DFT results

| crystal | case | theory | remark | segregation energy from a substitutional site in bulk Ir (negative if bound) (most stable site) [eV] |
|---|---|---|---|---|
| Al at the Σ7 (321)[-111] symmetric tilt grain boundary in fcc Ir | one solute atom per 0.83 nm² | RPBE | the same calculation in r2SCAN missed its lab check | -0.13 |